DFT results

We ran DD-RSH-CAM on interstitial Cr in Pb2ZrTiO6 (R3m) (remark: a lower state may be missing; a further charge may be stable; a charge may not be stable; this method missed its lab check) and found that its highest stable charge is 6 e.
When vanadium at the Ti position in tetragonal perovskite TiBaO$_3$ is calculated with HSE (remark: the perfect host is probably unstable at 0 K; a further charge may be stable; this method missed its lab check), the highest stable charge is 1 e and the lowest stable charge is -2 e.
When a $\mathrm{F_{Te}}$ center in rhombohedral Bi$_3$SbTe$_6$ (R$\bar{3}$m) (an ordered alloy, on the 3a site with 6 Bi neighbours at a mean 3.26 Å) is calculated with HSE (remark: a charge may not be stable; a further charge may be stable; this method missed its lab check), the highest stable charge is 1 e and the lowest stable charge is -1 e.
When vanadium (V, which isn't a vacancy) on Sc's site in ScAl7N8 (Cm) (an ordered alloy) is calculated with DD-RSH-CAM (remark: this method missed its lab check), the highest stable charge is 2 e and the lowest stable charge is -1 e.
When a $\mathrm{C_{S}}$ center in triclinic ordered GeSe$_{0.25}$S$_{0.75}$ (P$\bar{1}$) (an ordered alloy, on the 2i site with 3 Ge neighbours at a mean 2.43 Å) is calculated with HSE (remark: a charge may not be stable; a further charge may be stable), the highest stable charge is 4 e.
We ran r2SCAN with HSE06 band edges on Bi on Mg's site in rutile MgF2 (P42/mnm) (remark: the carriers may be the host's own; a charge may not be stable) and found that its highest stable charge is 2 e.
We ran DD-RSH-CAM on a $\mathrm{Nb_{Mg}}$ center in tetragonal ordered Mg$_{0.5}$Zn$_{0.5}$Se (P$\bar{4}$m2) (an ordered alloy) and found that its highest stable charge is 3 e and its lowest stable charge is 0.00 e.
We ran HSE on a $\mathrm{Na_{In}}$ center in cubic ordered In$_{0.25}$Al$_{0.75}$P (P$\bar{4}$3m) (an ordered alloy) and found that its highest stable charge is 1 e and its lowest stable charge is -2 e.